{"formula": "CaGa2Si2O8", "sg": "P-3c1", "xc": "revPBE+D3(BJ)", "remark": "doubtful: it includes the strain energy of another functional's geometry", "ΔH_f [eV atom⁻¹]": -2.5}
{"formula": "AlB2-type magnesium diboride", "xc": "r2SCAN meta-GGA", "ΔH_f [eV atom⁻¹]": -0.2, "measured": "formation enthalpy -13.3 kcal/mol (298 K)"}